Computed values

HSE06+D3(BJ) run on NbSnS4 (P2/m), lattice parameters set to NbPtS4 values finished: density of states within about 0.2 eV of the Fermi level = 0.295 states/eV per atom
TM run on HgPb2Sn2Te5 (R3m) finished: density of states within about 0.2 eV of the Fermi level = 0.207 states/eV per atom